Simulation summary

[r2SCAN] BaB2SiO6 [R-3] (remark: doubtful: two programs disagree under PBEsol): average electron effective mass = 1.09 m0
[r2SCAN+D3(BJ)] La3N2 [R-3m], at the lattice parameters of Y3N2: density of states N(E) averaged over approximately E_F ± 0.2 eV = 0.362 states/eV per atom
[r2SCAN] K6Cu2IBr3 [C2], on the lattice of K6Au2IBr3 (remark: without LO-TO splitting): top zone-centre optical mode = 138 cm^-1
[PBEsol] B4PAsSb2 [R3m]: v_t (polycrystal) = 4.414 km s⁻¹, θ_D from elastic constants = 584.6 K
[B3PW91] KAlS2 [I-4m2]: calculated minimum direct band gap = 4.434 eV
[PBEsol] IrNiP2Y [I-4m2]: mass density = 9.102 g/cm^3, nearest-neighbor distance averaged over all atoms = 2.431 angstrom, lattice constant a = 3.906 angstrom, cell parameter along the c axis = 9.606 angstrom, average Y-site bond length (16 nearest neighbors) = 3.039 angstrom
[PBEsol] PtRh3 [P4/mmm]: density of states N(E) averaged over approximately E_F ± 0.2 eV = 1.342 states/eV per atom, average band velocity magnitude at E_F = 4.139 10⁵ m/s, direction-averaged Drude plasma frequency = 8.197 eV, ħω_p,ab = 8.499 eV, unscreened plasma frequency along c = 7.556 eV, ρ_0λ averaged over transport directions = 4.146 10⁻¹⁶ Ω m²
[PET-OMAD-S (machine-learned potential)] Au3Bi2H3La3Sb [R3]: elastic stiffness c44 = 36.23 GPa, VRH Poisson's ratio = 0.322, longitudinal wave velocity of the polycrystalline aggregate = 3.120 km s⁻¹, v_t (polycrystal) = 1.599 km s⁻¹, θ_D from elastic constants = 193.4 K